{"formula": "amorphous HfO2 with 6.7 OH per nm²", "case": "(cyclopentadienyl)tris(dimethylamido)hafnium adsorbed on a full inhibitor layer of 1,2,4-triazole (bound by triazole + OH* → C2H2N3* + H2O; 4.2 per nm²), less one molecule per cell,, 1.19 nm² cell", "xc": "r²SCAN+rVV10", "remark": "not checked against measurements; one patch of a glass that a learned potential made", "molecular adsorption energy (negative if bound) [eV]": -1.00}